According to r²SCAN, Li$_4$RhPdCd$_2$ (P$\bar{4}$m2, tetragonal) has an Im ε$_{inter}$ at ħω = 0.5 eV of 38, an Im ε$_{inter}$ at ħω = 0.75 eV of 79, an Im ε$_{inter}$ at ħω = 1 eV of 42, an Im ε$_{inter}$ at ħω = 1.25 eV of 20, an Im ε$_{inter}$ at ħω = 1.5 eV of 16 and an Im ε$_{inter}$ at ħω = 2 eV of 12.
According to r2SCAN+rVV10, CaLaNiSi (R3m, rhombohedral) has an Im ε$_{inter}$ at ħω = 0.5 eV of 57, an Im ε$_{inter}$ at ħω = 0.75 eV of 58, an Im ε$_{inter}$ at ħω = 1 eV of 26, an Im ε$_{inter}$ at ħω = 1.25 eV of 29, an Im ε$_{inter}$ at ħω = 1.5 eV of 13 and an Im ε$_{inter}$ at ħω = 2 eV of 10.
At the r2SCAN+rVV10 level, EuAgBi (P6$_3$/mmc, hexagonal) shows an Im ε$_{inter}$ at ħω = 0.5 eV of 16, an Im ε$_{inter}$ at ħω = 0.75 eV of 11, an Im ε$_{inter}$ at ħω = 1 eV of 11, an Im ε$_{inter}$ at ħω = 1.25 eV of 8.4, an Im ε$_{inter}$ at ħω = 1.5 eV of 8.3 and an Im ε$_{inter}$ at ħω = 2 eV of 19.
At the r²SCAN level, HfRhCuGa (F-43m) shows an Im ε$_{inter}$ at ħω = 0.5 eV of 39, an Im ε$_{inter}$ at ħω = 0.75 eV of 14, an Im ε$_{inter}$ at ħω = 1 eV of 5.1, an Im ε$_{inter}$ at ħω = 1.25 eV of 34, an Im ε$_{inter}$ at ħω = 1.5 eV of 27 and an Im ε$_{inter}$ at ħω = 2 eV of 11.